amorphous HfO$_{2}$ with 6.7 OH/nm², reaction [C6H6N]* + ZrCl4 → Cl* + [C6H6N]ZrCl3 at a full inhibitor layer of aniline (bound by aniline + OH* → C6H6N* + H2O; 4.2 per nm²), less one molecule per cell,, 1.19 nm² slab cell, gas phase at 10 Pa / transition-state theory on rev-vdW-DF2//r2SCAN+rVV10 (remark: not checked against measurements; from a constrained structure, not a true saddle; one patch of a glass that a learned potential made; the constraint may raise the top; the products lie above the transition state; with estimated vibrations) / log10 of the rate constant from the adsorbed state in s⁻¹ at 250 °C 1.4
F-terminated amorphous Al$_{2}$O$_{3}$ (7.2 F nm⁻²), reaction [C5H15NSi]* + HfCl4 → [C5H15NSi]·HfCl4 at a full inhibitor layer of (dimethylamino)trimethylsilane (bound by SiMe3(NMe2) → SiMe3(NMe2)*; 0.9 per nm²), 1.11 nm² slab cell, gas phase at 10 Pa / transition-state theory on HSE06-D3(BJ)//r2SCAN+rVV10 (remark: not checked against measurements; one patch of a glass that a learned potential made; the slab has a lower form; with estimated vibrations) / log10 of the rate constant from the adsorbed state in s⁻¹ at 250 °C -11.2
bare Cu(111), reaction Hf(OiPr)4 → Hf(OiPr)3* + OiPr* (Hf(OiPr)4 = tetraisopropoxohafnium) at a full inhibitor layer of acetic acid (bound by AcOH → C2H3O2* + ½ H2; 6.7 per nm²), less one molecule per cell,, 1.48 nm² cell, gas at 10 Pa / transition-state theory on optB88-vdW//r2SCAN+rVV10 (remark: not checked against measurements; the inhibitors move aside, over an unknown barrier; with estimated vibrations) / log10 of the rate constant from the adsorbed state in s⁻¹ at 250 °C 0.4
bare cubic TaN(100), distorted, reaction HfCp(OMe)3 → C8H13HfO3* + H* (by C-H scission, with the H going to the surface's N; HfCp(OMe)3 = (cyclopentadienyl)trimethoxohafnium), 1.54 nm² cell, gas at 10 Pa / transition-state theory on optB88-vdW//r2SCAN+rVV10 (remark: r2SCAN+rVV10 missed its lab check on sticking probabilities; its electronic state is in doubt; the ideal slab's distortion is peculiar to this cell) / log10 of the rate constant from the adsorbed state in s⁻¹ at 250 °C 0.2
β-Si3N4(0001) with 6.0 OH and 6.0 NH per nm², carrying the product of O-H* + Mo(PhEt)2 → O-Mo(PhEt)(PhEt·H)*, reaction Mo(PhEt)(PhEt·H)* + H2 → Mo(PhEt·H)(H2)* + PhEt (with the co-reactant's H-H bond parted), 1.50 nm² slab cell, gas phase at 10 Pa / transition-state theory on rev-vdW-DF2//r2SCAN+rVV10 (remark: not checked against measurements; a lower path may exist; from a constrained structure, not a true saddle; the products lie above the transition state; the reference surface relaxed to a lower form; the slab has a lower form; the surface rearranged as it relaxed; with estimated vibrations) / log10 of the rate constant from the adsorbed state in s⁻¹ at 250 °C -0.3
amorphous SiO$_{2}$ with 4.1 OH/nm², reaction O-H* + Mo(MeCp)(CO)2(NO) → O-Mo(CO)2(NO)* + MeCpH (Mo(MeCp)(CO)2(NO) = dicarbonyl(methylcyclopentadienyl)(nitrosyl)molybdenum) at a full inhibitor layer of (dimethylamino)trimethylsilane (bound by SiMe3(NMe2) + H* → SiC3H9* + C2H7N; 2.8 per nm²), 1.45 nm² slab cell, gas phase at 10 Pa / transition-state theory on ωB97M-V//r2SCAN+rVV10 (remark: not checked against measurements; a higher saddle may lie on the way; a structure isn't fully relaxed; from a constrained structure, not a true saddle; one patch of a glass that a learned potential made; the slab has a lower form; with estimated vibrations) / log10 of the rate constant from the adsorbed state in s⁻¹ at 250 °C -23.8
2×1 reconstruction of Si(100) with one NH$_{2}$ and one H coadsorbed on each dimer and NH$_{2}$ at the same end of every dimer in a row, reaction Si-H* + Hf(MeCp)2Me(OMe) → Si-Hf(MeCp)2(OMe)* + CH4 (Hf(MeCp)2Me(OMe) = methoxo(methyl)bis(methylcyclopentadienyl)hafnium), 1.18 nm² slab cell, gas phase at 10 Pa / transition-state theory on optB88-vdW//r2SCAN+rVV10 (remark: r2SCAN+rVV10 missed its lab check on sticking probabilities; crowded by its periodic images; with estimated vibrations) / log10 of the rate constant from the adsorbed state in s⁻¹ at 250 °C -3.1
Mo(110) with a (2×1) array of threefold-coordinated O adatoms at a coverage of 0.5 ML, reaction Ru(tmm)(CO)3 → RuC6H6O2* + CO* (Ru(tmm)(CO)3 = tricarbonyl(trimethylenemethane)ruthenium) at a full inhibitor layer of butanethiol (bound by BuSH → C4H9S* + ½ H2; 5.0 per nm²), 1.82 nm² slab cell, gas phase at 10 Pa / transition-state theory on rev-vdW-DF2//r2SCAN+rVV10 (remark: not checked against measurements; a structure isn't fully relaxed; from a constrained structure, not a true saddle; with estimated vibrations) / log10 of the rate constant from the adsorbed state in s⁻¹ at 250 °C -26.2
pristine TiN(100), reaction [C6H6N]* + Cu(dmap)2 → dmap* + [C6H6N]Cu(dmap) (Cu(dmap)2 = bis(1-dimethylamino-2-propoxo)copper) at a full inhibitor layer of aniline (bound by aniline → C6H6N* + ½ H2; 4.5 per nm²), 1.78 nm² slab cell, gas phase at 10 Pa / transition-state theory on optB88-vdW//r2SCAN+rVV10 (remark: not checked against measurements; from a constrained structure, not a true saddle; its electronic state is in doubt; with estimated vibrations) / log10 of the rate constant from the adsorbed state in s⁻¹ at 250 °C -39.1
amorphous Si$_{2}$N$_{2}$O surface model with NH$_{2}$, OH and NH groups at respective areal densities of 1.7, 3.4 and 3.4 nm⁻², reaction N-H* + Hf(OtBu)4 → N-Hf(OtBu)3* + tBuOH (Hf(OtBu)4 = tetrakis(tert-butoxo)hafnium), 1.18 nm² slab cell, gas phase at 10 Pa / transition-state theory on HSE06-D3(BJ)//r2SCAN+rVV10 (remark: r2SCAN+rVV10 missed its lab check on sticking probabilities; a lower, reacted state exists; crowded by its periodic images; its edge-sharing tetrahedra may be unusually reactive; one patch of a glass that a learned potential made; the slab has a lower form; with estimated vibrations) / log10 of the rate constant from the adsorbed state in s⁻¹ at 250 °C 6.9
hydroxylated wz-ZnO(0001) slab with a bridging OH surface density of 5.6 nm⁻², reaction [C4H9S]* + Ru(EtCp)2 → EtCp* + [C4H9S]Ru(EtCp) (Ru(EtCp)2 = bis(ethylcyclopentadienyl)ruthenium) at a full inhibitor layer of butanethiol (bound by BuSH + OH* → C4H9S* + H2O; 5.5 per nm²), less one molecule per cell,, 1.44 nm² slab cell, gas phase at 10 Pa / transition-state theory on HSE06-D3(BJ)//r2SCAN+rVV10 (remark: not checked against measurements; from a constrained structure, not a true saddle; the polar slab has an unscreened field; with estimated vibrations) / log10 of the rate constant from the adsorbed state in s⁻¹ at 250 °C -40.0
Ge(100)-(2×1), with one H on each dimer atom, reaction HfCl4 → HfCl3* + Cl*, 1.28 nm² cell, gas at 10 Pa / transition-state theory on rev-vdW-DF2//r2SCAN+rVV10 (remark: this method missed its lab check on sticking probabilities; with estimated vibrations) / log10 of the rate constant from the adsorbed state in s⁻¹ at 250 °C -2.7
clean (110) surface of tungsten, reaction Mo(NtBu)2(NMe2)2 → Mo(NtBu)(NMe2)2* + NtBu* (Mo(NtBu)2(NMe2)2 = bis(tert-butylimido)bis(dimethylamido)molybdenum) at a full inhibitor layer of aniline (bound by aniline → C6H6N* + ½ H2; 2.7 per nm²), 1.48 nm² slab cell, gas phase at 10 Pa / transition-state theory on rev-vdW-DF2//r2SCAN+rVV10 (remark: not checked against measurements; from a constrained structure, not a true saddle; with estimated vibrations) / log10 of the rate constant from the adsorbed state in s⁻¹ at 250 °C -39.2
clean (0001) surface of ruthenium, reaction [C2H5O]* + Ru(EtCp)(dmpd) → dmpd* + [C2H5O]Ru(EtCp) (Ru(EtCp)(dmpd) = (2,4-dimethylpentadienyl)(ethylcyclopentadienyl)ruthenium) at a full inhibitor layer of ethanol (bound by EtOH → C2H5O* + ½ H2; 5.7 per nm²), 1.57 nm² slab cell, gas phase at 10 Pa / transition-state theory on optB88-vdW//r2SCAN+rVV10 (remark: not checked against measurements; a higher saddle may lie on the way; an inhibitor lifts off the surface, over an unknown barrier; from a constrained structure, not a true saddle; with estimated vibrations) / log10 of the rate constant from the adsorbed state in s⁻¹ at 250 °C -10.8
clean (111) surface of platinum, reaction Ru(tmm)(CO)3 → Ru(tmm)(CO)2* + CO* (Ru(tmm)(CO)3 = tricarbonyl(trimethylenemethane)ruthenium) at a full inhibitor layer of pyridine (bound by pyridine → C5H4N* + ½ H2; 4.2 per nm²), 1.67 nm² slab cell, gas phase at 10 Pa / transition-state theory on rev-vdW-DF2//r2SCAN+rVV10 (remark: not checked against measurements; an unconfirmed saddle; with estimated vibrations) / log10 of the rate constant from the adsorbed state in s⁻¹ at 250 °C -6.8
hydroxylated rutile SnO2(110), with 4.7 terminal OH and 4.7 bridging OH per nm², reaction O-[C3H9Si]* + Ru(EtCp)2 → O-Ru(EtCp)* + [C3H9Si]EtCp (Ru(EtCp)2 = bis(ethylcyclopentadienyl)ruthenium) at a full inhibitor layer of (dimethylamino)trimethylsilane (bound by SiMe3(NMe2) + H* → SiC3H9* + C2H7N; 2.3 per nm²), 1.29 nm² cell, gas at 10 Pa / transition-state theory on optB88-vdW//r2SCAN+rVV10 (remark: not checked against measurements; from a constrained structure, not a true saddle; sensitive to the slab's thickness; with estimated vibrations) / log10 of the rate constant from the adsorbed state in s⁻¹ at 250 °C -38.9
amorphous WO3 with 4.1 OH per nm² (a model of tungsten's native oxide), carrying the product of O-H* + MoO2Br2 → O-MoO2Br* + HBr, reaction MoO2Br* + H2 → MoHOBr(OH)*, 1.46 nm² cell, gas at 10 Pa / transition-state theory on optB88-vdW//r2SCAN+rVV10 (remark: not checked against measurements; one patch of a glass that a learned potential made; with estimated vibrations) / log10 of the rate constant from the adsorbed state in s⁻¹ at 250 °C -4.3
clean (111) surface of rhodium, reaction Ru(EtCp)2 → C14H17Ru* + H* (by C-H scission; Ru(EtCp)2 = bis(ethylcyclopentadienyl)ruthenium) at a full inhibitor layer of butanethiol (bound by BuSH → C4H9S* + ½ H2; 7.0 per nm²), 0.99 nm² slab cell, gas phase at 10 Pa / transition-state theory on optB88-vdW//r2SCAN+rVV10 (remark: not checked against measurements; a surface atom is drawn up, over an unknown barrier; from a constrained structure, not a true saddle; its electronic state is in doubt; r2SCAN+rVV10's magnetism here may be an artefact; with estimated vibrations) / log10 of the rate constant from the adsorbed state in s⁻¹ at 250 °C -35.5
Si0.5Ge0.5(100)-(2×1), with one H on each dimer atom, reaction Si-H* + MoOCl4 → Si-Cl* + MoHOCl3, 1.22 nm² cell, gas at 10 Pa / transition-state theory on optB88-vdW//r2SCAN+rVV10 (remark: r2SCAN+rVV10 missed its lab check on sticking probabilities; a higher saddle may lie on the way; a lower path may exist; an electron probably moves on adsorption; one random arrangement of the alloy) / log10 of the rate constant from the adsorbed state in s⁻¹ at 250 °C 3.0
amorphous MoO3 with 4.1 OH per nm² (a model of molybdenum's native oxide), carrying the product of MoOCl4 → MoOCl3* + Cl*, reaction MoOCl3* + H2 → MoHCl3(OH)*, 1.46 nm² cell, gas at 10 Pa / transition-state theory on optB88-vdW//r2SCAN+rVV10 (remark: not checked against measurements; one patch of a glass that a learned potential made; the precursor's own reaction is doubtful; with estimated vibrations) / log10 of the rate constant from the adsorbed state in s⁻¹ at 250 °C -12.9
disordered RuO$_{2}$/Ru(0001) with 3.8 OH nm⁻², a stand-in for ruthenium's native oxide, reaction O-H* + Ru(chd)(CO)3 → O-Ru(CO)3(chd·H)* (Ru(chd)(CO)3 = tricarbonyl(1,3-cyclohexadiene)ruthenium), 1.57 nm² slab cell, gas phase at 10 Pa / transition-state theory on rev-vdW-DF2//r2SCAN+rVV10 (remark: this method missed its lab check on sticking probabilities; a lower, reacted state exists; its electronic state is in doubt; one patch of a glass that a learned potential made; other bonds change too; with estimated vibrations) / log10 of the rate constant from the adsorbed state in s⁻¹ at 250 °C 0.5